intermetallic SrAuBi (P63mc, No. 186), (11-20) facet, 4.8 Å thick film by HSE06 => calculated E_g (direct) 1.099 eV